Calculated properties

| Compound | Symmetry | System | Theory | Remark | Result |
|---|---|---|---|---|---|
| L12 Ni₃Pt | Pm3̄m | - | EAM (force field) | - | VRH shear modulus G 70.12 GPa; E_VRH 189.4 GPa; elastic stiffness c11 263.0 GPa; elastic stiffness c12 185.1 GPa; elastic stiffness c44 103.9 GPa; Poisson's ratio (Voigt–Reuss–Hill average) 0.350 |
| tungsten palladium silicide (WPdSi) | Pnma | constrained to the TiPdSi lattice | MACE-MPA-0 (machine-learned potential) | - | VRH shear modulus G 39.30 GPa; E_VRH 106.6 GPa; Poisson's ratio (Voigt–Reuss–Hill average) 0.356; polycrystalline longitudinal sound velocity 3.854 km/s; polycrystalline transverse sound velocity 1.822 km/s; θD^el 248.1 K |
| CrPdNi6 | P4/mmm | - | PET-OMat-S (machine-learned potential) | - | VRH shear modulus G 83.29 GPa; E_VRH 217.7 GPa; Poisson's ratio (Voigt–Reuss–Hill average) 0.307; polycrystalline longitudinal sound velocity 5.684 km/s; polycrystalline transverse sound velocity 2.999 km/s; θD^el 443.0 K |
| La-Zn-Ag-In compound La₄ZnAg₂In | R3̄m | - | PET-MAD-S 1.6 (machine-learned potential) | - | VRH shear modulus G 12.69 GPa; E_VRH 35.09 GPa; elastic stiffness c11 71.90 GPa; elastic stiffness c12 46.62 GPa; elastic stiffness c13 33.36 GPa; elastic stiffness c33 79.16 GPa |
| KN₅O₂Si | P2₁/c | - | PBEsol | - | VRH shear modulus G 9.93 GPa; E_VRH 24.16 GPa; Poisson's ratio (Voigt–Reuss–Hill average) 0.217; polycrystalline longitudinal sound velocity 3.729 km/s; polycrystalline transverse sound velocity 2.242 km/s |
| iridium platinum germanide (IrPt₂Ge₄) | C2/m | - | PET-OMAD-S (machine-learned potential) | - | VRH shear modulus G 66.46 GPa; E_VRH 172.6 GPa; Poisson's ratio (Voigt–Reuss–Hill average) 0.299; polycrystalline longitudinal sound velocity 4.315 km/s; polycrystalline transverse sound velocity 2.311 km/s; θD^el 301.0 K |
| PdP2 | Pa-3 | - | PET-OMat-S (machine-learned potential) | - | VRH shear modulus G 78.88 GPa; E_VRH 199.2 GPa; elastic stiffness c11 289.9 GPa; elastic stiffness c12 64.48 GPa; elastic stiffness c44 61.91 GPa; Poisson's ratio (Voigt–Reuss–Hill average) 0.262 |
| Al₃Bi₃InP | Pmm2 | - | PET-OMAD-S (machine-learned potential) | - | VRH shear modulus G 19.94 GPa; E_VRH 52.31 GPa; Poisson's ratio (Voigt–Reuss–Hill average) 0.311; polycrystalline longitudinal sound velocity 3.490 km/s; polycrystalline transverse sound velocity 1.827 km/s; θD^el 196.6 K |
| MgInSnPb | P4mm | - | SevenNet-l3i5 (machine-learned potential) | doubtful: it relaxed to a cell whose proportions differ from the given one's by over 8% | VRH shear modulus G 2.99 GPa; E_VRH 8.75 GPa; elastic stiffness c11 44.62 GPa; elastic stiffness c12 37.09 GPa; elastic stiffness c13 36.53 GPa; elastic stiffness c33 42.63 GPa |
| Ba4CoCuSi6 | Fmm2 | - | SevenNet-0 (machine-learned potential) | - | VRH shear modulus G 22.59 GPa; E_VRH 59.47 GPa; Poisson's ratio (Voigt–Reuss–Hill average) 0.317; polycrystalline longitudinal sound velocity 4.258 km/s; polycrystalline transverse sound velocity 2.206 km/s; θD^el 251.2 K |
| MgNiC2 | P4/nmm | - | PBEsol | - | VRH shear modulus G 69.28 GPa; E_VRH 180.4 GPa; elastic stiffness c11 240.9 GPa; elastic stiffness c12 106.5 GPa; elastic stiffness c13 100.3 GPa; elastic stiffness c33 273.2 GPa |
| Pd-Au-In compound PdAuIn₄ | P4/mmm | - | PET-OMat-S (machine-learned potential) | - | VRH shear modulus G 25.04 GPa; E_VRH 65.41 GPa; elastic stiffness c11 88.58 GPa; elastic stiffness c12 36.97 GPa; elastic stiffness c13 42.50 GPa; elastic stiffness c33 84.64 GPa |
| BaPbO2 | P4/mmm | on the lattice of BaCaO2 | PBEsol | - | VRH shear modulus G 43.98 GPa; E_VRH 117.7 GPa; elastic stiffness c11 174.1 GPa; elastic stiffness c12 121.6 GPa; elastic stiffness c13 68.16 GPa |
| gallium tantalate | P1 | - | SevenNet-l3i5 (machine-learned potential) | - | VRH shear modulus G 65.86 GPa; E_VRH 174.7 GPa; ω_max(Γ) of the simulation cell 825.3 cm-1; energy relative to the P2/c ordering 32.01 meV atom⁻¹; Poisson's ratio (Voigt–Reuss–Hill average) 0.326; polycrystalline longitudinal sound velocity 5.714 km/s |
| La-Mn-Al compound LaMnAl | Imma | - | MACE-MPA-0 (machine-learned potential) | - | VRH shear modulus G 31.72 GPa; E_VRH 82.52 GPa; Poisson's ratio (Voigt–Reuss–Hill average) 0.301; polycrystalline longitudinal sound velocity 4.365 km/s; polycrystalline transverse sound velocity 2.330 km/s; θD^el 281.2 K |
| MnO₈PbSb₂ | Cmmm | constrained to the MnSnSb₂O₈ lattice | PBEsol | doubtful | VRH shear modulus G 61.23 GPa; E_VRH 163.9 GPa; Poisson's ratio (Voigt–Reuss–Hill average) 0.339; polycrystalline longitudinal sound velocity 5.841 km/s; polycrystalline transverse sound velocity 2.884 km/s; θD^el 422.1 K |